DFT results

compound  case  theory  remark  result
supported Co_6 cluster on a single layer of WSe2  lowest form found, unreacted with the surface  r2SCAN+rVV10  this method missed its lab check; rests on an intact structure that is metastable against reacting with the surface; the reference is hcp Co, though this method puts fcc lower  energy per atom relative to the bulk metal 2.14 eV
cluster of 5 Ni atoms on Si(111) with each top Si atom bonded to one CH3  lowest form found, unreacted with the surface  DFT-PBEsol  the same calculation in r2SCAN+rVV10 missed its lab check; may include a change of the surface itself; an atom lies within the surface; a larger cell may hold a lower, longer shape; the flat form isn't level  energy per atom relative to the bulk metal 0.47 eV; binding energy per atom against free atoms (positive if bound) 4.99 eV; energy to split into adsorbed clusters of 3 and 2 atoms 1.03 eV
Co_5 on TiN(111) with the next N plane completely substituted by F  lowest form found, unreacted with the surface  r2SCAN+rVV10  this method missed its lab check; rests on an intact structure that is metastable against reacting with the surface; an idealized termination; the reference is hcp Co, though this method puts fcc lower  energy per atom relative to the bulk metal 2.62 eV
Ir5/MoS2 monolayer, freestanding, with 1 in 16 top S atoms vacant  lowest form found, unreacted with the surface  r2SCAN+rVV10  this method missed its lab check; rests on an intact structure that is metastable against reacting with the surface  energy per atom relative to the bulk metal 2.28 eV; binding energy per atom against free atoms (positive if bound) 5.30 eV
a 6-atom Rh cluster on bare monoclinic HfO2(-111)  lowest form found, unreacted with the surface  rev-vdW-DF2  the same calculation in r2SCAN+rVV10 missed its lab check  energy per atom relative to the bulk metal 1.88 eV; binding energy per atom against free atoms (positive if bound) 4.23 eV; energy to split into adsorbed clusters of 4 and 2 atoms 1.97 eV; energy to split into adsorbed clusters of 3 and 3 atoms 3.34 eV
Ru_4 supported on α-cristobalite SiO2(101) at a surface NH2 coverage of 4.9 nm⁻²  lowest form found, unreacted with the surface  DFT-PBEsol  the same calculation in r2SCAN+rVV10 missed its lab check; may include a change of the surface itself; the surface is metastable, as it has a lower form; the flat form isn't level  energy per atom relative to the bulk metal 3.59 eV; binding energy per atom against free atoms (positive if bound) 4.17 eV; energy to split into adsorbed clusters of 2 and 2 atoms 2.69 eV
a 5-atom Co cluster on monolayer h-BN  lowest form found, unreacted with the surface  r2SCAN+rVV10  this method missed its lab check; the reference is hcp Co, though this method puts fcc lower  energy per atom relative to the bulk metal 2.53 eV
Au_6 on ML 1T-HfS2  lowest form found, unreacted with the surface  rev-vdW-DF2  the same calculation in r2SCAN+rVV10 missed its lab check  energy per atom relative to the bulk metal 1.09 eV; binding energy per atom against free atoms (positive if bound) 2.28 eV; energy to split into adsorbed clusters of 4 and 2 atoms 1.51 eV; energy to split into adsorbed clusters of 3 and 3 atoms 1.33 eV